Task: estimate the DFT (PBEsol) result for FeCo₃ in Cmmm, no. 65 ((001) in-plane biaxial strain of -2.4%).
Answer: unit cell dimension a 4.820 Å, lattice constant b 6.785 Å, length of lattice vector c 2.527 Å, calculated density 9.349 g/cc, mean NN distance 2.410 Å and d_min(Co–first shell) 2.410 Å

Q: What does GFN1-xTB (tight binding) give for CSi₇ in Pm, no. 6?
A: The V/N is 18.8 Å3/atom.

Q: What does DFT (PBEsol) give for TiCrC₂ in R3̄m, no. 166 ([0001] axis strained uniaxially by -2.4%)?
A: The density of states within about 0.2 eV of the Fermi energy is 0.531 states/eV per atom, the Fermi-surface average of v_F is 2.805 10⁵ m/s, the E_strained − E_unstrained is 8.090 meV atom⁻¹ and the applied uniaxial stress (σ > 0 for tension) is -11.85 GPa.

Task: estimate the DFT (r2SCAN) result for YSc2In2N5 in Immm (remark: without LO-TO splitting).
Answer: ω_max(Γ) 607 cm^-1

Q: What does DFT (PBE) give for rock salt ScSb?
A: The density of states within about 0.2 eV of the Fermi energy is 0.184 states/eV per atom, the Fermi-surface average of v_F is 6.529 10⁵ m/s, the Voigt–Reuss–Hill shear modulus is 35.52 GPa, the Young's modulus E in the Hill approximation is 90.35 GPa, the c11 is 151.0 GPa and the c12 is 23.54 GPa.

Q: What does non-SCC DFTB (tight binding) give for SiO₂ in Cmcm, no. 63 ((100) in-plane biaxial strain of +0.5%)?
A: The E_strained − E_unstrained is 0.275 meV atom⁻¹ and the average in-plane stress (tensile positive) is 0.502 GPa.

Q: What does PET-OMat-S (machine-learned potential) give for PtNiCu₃ in R3m, no. 160 ((0001) in-plane biaxial strain of +3%)?
A: The V/N is 13.1 Å3/atom.

Task: estimate the PET-OMat-S (machine-learned potential) result for MnFeF₄ in Cmmm, no. 65.
Answer: minimum optical phonon frequency ω_min at the Γ point (imaginary modes negative) 34.91 cm^-1

Q: What does DFT (r2SCAN) give for orthorhombic perovskite NaMgF₃?
A: The incompressibility is 78 GPa.
As measured, NaMgF3 (Pnma) has a bulk modulus of 75.7 GPa (orthorhombic perovskite, 298 K, adiabatic, isotropic average).

Q: What does DFT (r2SCAN) give for Ga2AlP3 in P3m1 (+2% biaxial strain in the (0001) plane, other dimensions held)?
A: The E_strained − E_unstrained is 10.91 meV atom⁻¹ and the average in-plane stress (tensile positive) is 4.152 GPa.

Q: What does PET-OMAD-S+D3(BJ) (machine-learned potential) give for HfPtS₂Se₂ in Pm, no. 6?
A: The formation energy per atom is -0.91 eV/atom.

Task: estimate the DFT (r2SCAN) result for YScSi₂O₇ in C2, no. 5 (+3.6% biaxial strain in (001), no Poisson relaxation).
Answer: computed electronic band gap 4.77 eV

Q: What does DFT (PBEsol) give for GeSi₃ in Imm2, no. 44 ((010) in-plane biaxial strain of +1.5%)?
A: The E_strained − E_unstrained is 6.000 meV atom⁻¹ and the average in-plane stress (tensile positive) is 3.035 GPa.

Task: estimate the DFT (r2SCAN) result for Ag₅CuSn₂ in Pmm2, no. 25.
Answer: formation energy per atom 0.06 eV/atom

Q: What does vdW-DF give for LiNbCl₆ in R3̄, no. 148 ([0001] axis strained uniaxially by -1.6%)?
A: The conduction-band effective mass is 1.87 m₀.

Task: estimate the WC result for InAuO in P4/mmm, no. 123.
Answer: computed electronic band gap 0.00 eV